Computed values

- SnCu2S2Te in Imm2: PBEsol volume 22.1 Å³ per atom